Simulation summary

tetragonal CdZnTe2(100) [zincblende (110)]/cubic C(110) was studied in r²SCAN+rVV10, where its work of separation equals 1.23 J/m² and its interface dipole equals -1.11 eV.

the Si0.5625Ge0.4375/Si0.90625Sn0.09375 heterojunction, strained to Si0.75Ge0.25 (110) was studied in HSE06+SOC (remark: the electron barrier from the first layer into the second missed its lab check), where its electron barrier from the first layer into the second equals -0.189 eV, its hole barrier from the first layer into the second equals 0.114 eV and its calculated second layer's gap equals 0.852 eV.